Simulation summary

## orthorhombic LaYO3 in Pnma
r²SCANh results
calculated minimum direct energy gap: 6.05 eV
calculated SOC-corrected band gap: 6.03 eV
ρ: 6.02 g/cc
energy above the lowest-energy combination of other phases: 15 meV atom⁻¹

## SmAgIn2 in P4/mmm
r2SCAN results
G: 33 GPa
modulus of elasticity in tension: 85 GPa

## Cu4CdZnSn2S8 in P-42m
r²SCAN+rVV10 results
G: 27 GPa
modulus of elasticity in tension: 74 GPa

## La3HgO2 in Immm
isotropic Eliashberg theory in r²SCAN results
isotropic Migdal–Eliashberg critical temperature: 0.9 K

## Mg3FeSi2O8 in Pmc2_1
r²SCAN+U results
net magnetic moment μ: 0.00 Bohr magnetons per atom

## CeFe2GeC in Cmcm
r²SCAN+DMFT at 600 K with a fixed double counting and no 4f levels on trivalent Ce, paramagnetic, from the conductivity under 0.5 eV results
ħω_p (DMFT, σ(ω) integrated from 0 to 0.5 eV): 3.29 eV

## ScBO2Se in Cmc2_1
r²SCAN+rVV10 results
calculated bandgap: 1.91 eV

## ZnFe2Sb2O8(OH)2 in P2_1/c
HSE06, on the structure from r²SCAN+U results
electronic contribution to the relative permittivity at the HSE06 level: 3.87